Calculated properties

According to vdW-DF-cx, cesium silver antimony chloride double perovskite in Fm-3m, no. 225 has a calculated least direct gap of 2.31 eV.